Sn2SeS (space group P4/mmm) by r²SCAN+rVV10 => enthalpy of formation -0.42 eV atom⁻¹
NaRu2As2 (space group I4/mmm) by rev-vdW-DF2 => enthalpy of formation -0.30 eV atom⁻¹
Nb2BSb (space group P63/mmc) by DFT (r2SCAN) => enthalpy of formation -0.53 eV atom⁻¹
YRh3Si2 (space group Cmmm) by r²SCAN+rVV10 => enthalpy of formation -1.11 eV atom⁻¹
Tl2TiO3 (space group P-1) by r²SCAN+rVV10 => enthalpy of formation -2.06 eV atom⁻¹
Sc5Pt2 (space group Ibam) by DFT (r2SCAN) => enthalpy of formation -0.87 eV atom⁻¹
Cu2Ga2Te3Se (space group C2) by DFT (r2SCAN) => enthalpy of formation -0.39 eV atom⁻¹
Ta2NiH2 (space group I-4) by DFT (r2SCAN) => enthalpy of formation -0.17 eV atom⁻¹
OsSbP (space group Pmn2_1) by vdW-DF3-opt2 => enthalpy of formation -0.21 eV atom⁻¹
Cs2PbCl6 (space group Fm-3m) by r²SCAN+rVV10 => enthalpy of formation -1.69 eV atom⁻¹
CsCd4Sb2I3 (space group P-4m2) by r²SCAN+rVV10 => enthalpy of formation -0.57 eV atom⁻¹
YRhPdPb (space group F-43m) by DFT (r2SCAN) => enthalpy of formation -0.64 eV atom⁻¹
In2Sn17 (space group C2) by DFT (r2SCAN) => enthalpy of formation 0.06 eV atom⁻¹
LiSn(CN2)N (space group R3m) by DFT (r2SCAN) => enthalpy of formation -0.19 eV atom⁻¹
GaF2 (space group Pc) by r²SCAN+D4 => enthalpy of formation -2.48 eV atom⁻¹
Pt6Si (space group P4/mmm) by DFT (r2SCAN) => enthalpy of formation -0.32 eV atom⁻¹
BaIn2Pb2 (space group I4/mmm) by DFT (r2SCAN) => enthalpy of formation -0.39 eV atom⁻¹
TbFe2B2 (space group I4/mmm) by DFT (r2SCAN) => enthalpy of formation -0.35 eV atom⁻¹
CsCl-type PdBe by DFT-PBE => enthalpy of formation -0.58 eV atom⁻¹
LaPdIn (space group P-62m) by DFT (r2SCAN) => enthalpy of formation -0.89 eV atom⁻¹
Rb2SnTe5 (space group I4/mcm) by DFT-PBE => enthalpy of formation -0.54 eV atom⁻¹
Cr2Ti2CN3 (space group I4/mmm) by DFT (r2SCAN) => enthalpy of formation -1.16 eV atom⁻¹
CdGeP2S6 (space group P3) by r²SCAN+D4 => enthalpy of formation -0.35 eV atom⁻¹
Li2Zn2GeTe5 (space group C2) by DFT (r2SCAN) => enthalpy of formation -0.59 eV atom⁻¹